Computed values

Within r2SCAN meta-GGA, La₂MnRu₃As₄ (P-4m2) is found to have a formation energy from the elements of -0.8 eV/atom.